Computed values

1. Ag5BiF8 (space group C2/m): WC formation energy from the elements -1.34 eV atom⁻¹
2. BaAu2Ga2 (space group I4/mmm), +2.25% strain along the [001] axis, no transverse cell relaxation: DFT-PBEsol average DOS within approximately ±0.2 eV of the Fermi level 0.578 states/eV per atom, strain energy Es 3.088 meV/atom, uniaxial stress (tension positive) 1.840 GPa
3. Nb8NiRu3 (space group C2/m): SevenNet-0 (machine-learned potential) (remark: doubtful: it relaxed to a cell whose proportions differ from the given one's by over 8%) mean atomic volume 16.8 Å3/atom
4. V6MoRh (space group Cmmm): DFT-HSE06 mean atomic volume 13.3 Å3/atom
5. BaCdPt2Ga (space group I-4m2): OFR2 mean atomic volume 22.1 Å3/atom
6. SrSnS2 (space group R-3m): DSH theoretical energy band gap 2.08 eV
7. MgCdTe2 (space group I-42d): PET-OMAD-S (machine-learned potential) G_VRH 10.98 GPa, modulus of elasticity (Hill average) 30.02 GPa, c11 45.94 GPa, c12 33.28 GPa, c13 33.54 GPa, c33 46.61 GPa
8. In2NP (space group Pmc21): PBEsol+D3(BJ) formation energy from the elements -0.03 eV atom⁻¹
9. ScZrNi2 (space group Fm-3m): DFT-PBEsol θD^el 343.4 K
10. MgCd5S2Te4 (space group P3m1): SOGGA theoretical minimum direct band gap 0.197 eV
11. NbTaSi (space group I4/mmm): OFR2 theoretical energy band gap 0.00 eV
12. Mg9InSn2 (space group P4/mmm): SevenNet-0 (machine-learned potential) c44 5.22 GPa, Poisson's ratio (Hill) 0.415, longitudinal wave velocity of the polycrystalline aggregate 3.723 km/s, transverse acoustic velocity vT in polycrystalline form 1.416 km/s, θD^el 168.7 K